DFT results

Formula  Space group  Method  Screening wavenumber [Å⁻¹]
S2Si  P21/c, no. 14  a fit to the RPA's screening (on r2SCAN's bands)  1.22
BiAlTeO6  P312  a fit to the RPA's screening (on r2SCAN's bands)  1.38
cinnabar-type HgSe  -  a fit to the RPA's screening (on r2SCAN's bands)  1.22
CaCd3O4  Cmmm, no. 65  a fit to the RPA's screening (on r2SCAN's bands)  1.43
Li3MoO4  P-1, no. 2  a fit to the RPA's screening (on r2SCAN's bands)  1.40
AlCOY  P63mc, no. 186  a fit to the RPA's screening (on r2SCAN's bands)  1.36
Ag2O4SiZn  Pc, no. 7  a fit to the RPA's screening (on r2SCAN's bands)  1.40
AlF4K  P4/mbm, no. 127  a fit to the RPA's screening (on r2SCAN's bands)  1.50